crystal & symmetry & functional & formation energy per atom [eV per atom] \\
\hline
Ga$_{3}$PAsBi & Imm2, #44 & MS-PBEl & -0.16 \\